According to hybrid DFT (HSE06), tetragonal RbLiMgTe2 (I-4m2) has a calculated electronic band gap of 3.07 eV.

According to DFT (PBEsol), tetragonal YHfCu2 (P4/mmm) (at the lattice parameters of YHfZn2) has a density of electronic states g(E) within roughly 0.2 eV on either side of the Fermi level of 1.209 states/eV per atom, an average electron speed at the Fermi level of 2.397 10⁵ m/s, a free-carrier plasma energy averaged over all directions of 3.860 eV, a basal-plane Drude plasma energy ħω_p of 4.212 eV, a Drude plasma energy ħω_p along the c axis of 3.034 eV and a direction-averaged ρλ of 12.07 10⁻¹⁶ Ω m².